We ran DFT (r2SCAN) on NbVAl6 (P4/mmm) and found that its ΔHf is -0.4 eV per atom.
We ran r²SCAN+U+rVV10 on CrSiF6·4H2O (P21/c) and found that its ΔHf is -2.0 eV per atom.
We ran DFT (r2SCAN) on K3Cr(CN)6 (P21/c) and found that its ΔHf is -0.2 eV per atom.
When Sr2PuO5 (C2/c) is calculated with r²SCAN+U, the ΔHf is -3.1 eV per atom.
When Rb2TbHoTe4 (P2/m) is calculated with r²SCAN+rVV10, the ΔHf is -1.6 eV per atom.
We ran r²SCAN+U on Ba4Mn3CmO12 (C2/m) and found that its ΔHf is -2.7 eV per atom.
When Ni2MnTe6 (C2/m) is calculated with r²SCAN+rVV10, the ΔHf is -0.3 eV per atom.
We ran r²SCAN+rVV10 on ReSbOF9 (P21/c) and found that its ΔHf is -2.4 eV per atom.